Computed values

1. monoclinic ZrO2(-111), hydroxylated (4.5 bridging OH per nm²), bis(ethylcyclopentadienyl)ruthenium adsorbed on a full inhibitor layer of 3-hexyne (bound by hexyne + H* → C6H11*; 3.0 per nm²), 1.33 nm² cell, gas at 10 Pa: transition-state theory on rev-vdW-DF2//r2SCAN+rVV10 (remark: not checked against measurements; with estimated vibrations) log10 θeq of the intact molecule at 250 °C, neglecting reactions -9.0
2. ZnInGaO4 (No. 160), Ge_{Ga}, ordered model, charge +1, no free-carrier scattering, 1e20 defects/cm³, 300 K, relaxation-time approximation: HSE06 (partly with r2SCAN force constants) + T-matrix and Boltzmann transport (remark: the same calculation in r2SCAN missed its lab check on dopants that give free carriers; the defect's scattering is probably a little low; the real, disordered material conducts heat much less well) frequency below which phonons carry 50% of the heat 1.8 THz, phonon mean free path (MFP) at which cumulative κ reaches 50% of the total 180 nm